harmonic transition-state theory on rev-vdW-DF2 run on *NH₂ + *O → *NH + *OH on the mixed Co/Si-terminated CoSi(100) surface (remark: this method missed its lab check on barriers) finished: log10 of the forward reaction rate per site in s⁻¹ at unit coverages and 200 °C = 2.5, log10 of the forward reaction rate per site in s⁻¹ at unit coverages and 300 °C = 4.3, log10 of the forward reaction rate per site in s⁻¹ at unit coverages and 400 °C = 5.6, log10(k_rev/s⁻¹) at 300 °C, per site at unit coverages = 7.5